formula; symmetry; system; functional; remark; result
theta-MnN; I4/mmm; -; PBEsol+DMFT; -; "largest screened d-shell local moment in the paramagnetic phase 3.715 μ_B; maximum short-time (τ = 0) d-shell moment 3.891 μ_B"
ferroelectric orthorhombic zirconium oxide; -; substitutional Cu impurity at the Zr site, 1 out of 8; PBEsol+DMFT; -; "largest screened d-shell local moment in the paramagnetic phase 0.311 μ_B; maximum short-time (τ = 0) d-shell moment 0.924 μ_B"
Ta4CoSi; I422; (100) surface, 12.2 Å film; PBEsol+DMFT; -; "largest screened d-shell local moment in the paramagnetic phase 0.140 μ_B; maximum short-time (τ = 0) d-shell moment 1.462 μ_B; quasiparticle mass renormalization 1.060"
monoclinic iron(III) arsenate; #5; substitutional Mn impurity at the Fe site, 1 out of 4; PBEsol+DMFT; -; "largest screened d-shell local moment in the paramagnetic phase 4.681 μ_B; maximum short-time (τ = 0) d-shell moment 4.712 μ_B"
ScNbGe; P4/nmm; -; PBEsol+DMFT; -; "largest screened d-shell local moment in the paramagnetic phase 0.120 μ_B; maximum short-time (τ = 0) d-shell moment 1.723 μ_B; quasiparticle mass renormalization 1.040"
Hf2NbSb; P4/mmm; Ta substituting for Nb, 25% Ta; PBEsol+DMFT; -; "largest screened d-shell local moment in the paramagnetic phase 0.096 μ_B; maximum short-time (τ = 0) d-shell moment 1.699 μ_B"
RuN2; Pnnm; -; PBEsol+DMFT; -; "largest screened d-shell local moment in the paramagnetic phase 0.134 μ_B; maximum short-time (τ = 0) d-shell moment 1.467 μ_B; quasiparticle mass renormalization 1.185"
monoclinic Nb2CrFeRu2; #12; -; PBEsol+DMFT; -; "largest screened d-shell local moment in the paramagnetic phase 0.745 μ_B; maximum short-time (τ = 0) d-shell moment 2.018 μ_B; quasiparticle mass renormalization 1.449"
MnS2; Pm; neutral S interstitial, 24-atom cell; PBEsol+DMFT; -; "largest screened d-shell local moment in the paramagnetic phase 2.738 μ_B; maximum short-time (τ = 0) d-shell moment 3.060 μ_B"
monoclinic CaV2O5; #11; -; PBEsol+DMFT; -; "largest screened d-shell local moment in the paramagnetic phase 0.997 μ_B; maximum short-time (τ = 0) d-shell moment 1.579 μ_B"
cubic TiNbMnRu (110); #216; 4.3 Å slab; PBEsol+DMFT; -; "largest screened d-shell local moment in the paramagnetic phase 2.858 μ_B; maximum short-time (τ = 0) d-shell moment 3.216 μ_B"
orthorhombic LaFeAl4; #51; -; PBEsol+DMFT; -; "largest screened d-shell local moment in the paramagnetic phase 0.336 μ_B; maximum short-time (τ = 0) d-shell moment 1.699 μ_B; quasiparticle mass renormalization 1.273"
rhombohedral Ni2ZrSnO6; #146; neutral vacant Sn site, supercell size: 40 atoms; PBEsol+DMFT; not the ground state; "largest screened d-shell local moment in the paramagnetic phase 1.849 μ_B; maximum short-time (τ = 0) d-shell moment 1.895 μ_B"
K2CoS2; Ibam; -; PBEsol+DMFT; not the ground state; "largest screened d-shell local moment in the paramagnetic phase 2.823 μ_B; maximum short-time (τ = 0) d-shell moment 2.860 μ_B"
rhombohedral LaNiO3; -; substitutional H impurity at the O site, 1 out of 24; PBEsol+DMFT; doubtful: the cells may differ in a second way, such as a distortion that only some of them made, so their differences needn't come from the stated change; "largest screened d-shell local moment in the paramagnetic phase 1.203 μ_B; maximum short-time (τ = 0) d-shell moment 1.562 μ_B"
tetragonal V5Se4; #87; substitutional Si impurity at the vanadium site (12-fold site), 20% Si doping; PBEsol+DMFT; -; "largest screened d-shell local moment in the paramagnetic phase 0.396 μ_B; maximum short-time (τ = 0) d-shell moment 1.881 μ_B"